| formula | symmetry | system | theory | result |
|---|---|---|---|---|
| rhombohedral PdPtCo3 | No. 160 | Vac_Co^× defect (next to 9 Co and 3 Pd), supercell size: 35 atoms | r²SCAN | electronic DOS in a window of about ±0.4 eV centered on the Fermi energy 0.890 states/eV per atom; spin polarization near E_F -66.03 %; net spin magnetic moment per cell 43.23 Bohr magnetons; maximum site-projected spin moment 2.142 Bohr magnetons |
| tetragonal AlPt3 | No. 140 | - | N12 | electronic DOS in a window of about ±0.4 eV centered on the Fermi energy 0.528 states/eV per atom |